* freestanding (100)-oriented HfO2 thin film 6 cation layers thick, cut from the ferroelectric orthorhombic Pca2_1 phase, polar axis c, 1×2 cell, bare, doped with 2 La for Hf and 1 O vacancy per 51 Å² cell, dopants in the middle layers: r2SCAN+rVV10 (remark: not checked against measurements; the doped film is only metastable) solution energy (taking up hexagonal La2O3 and giving off monoclinic HfO2) 0.987 eV per La, magnitude of the change on doping in the vacuum-level step 0.80 eV
* freestanding (100)-oriented ZrO2 thin film 6 cation layers thick, cut from the ferroelectric orthorhombic Pca2_1 phase, polar axis c, 1×2 cell, bare, doped with 1 La for Zr and 1 interstitial H per 51 Å² cell, dopants in the middle layers: one-shot HSE06 on r2SCAN+rVV10 orbitals and geometries (remark: not checked against measurements) solution energy (taking up hexagonal La2O3 and H2O and giving off monoclinic ZrO2) 0.567 eV per La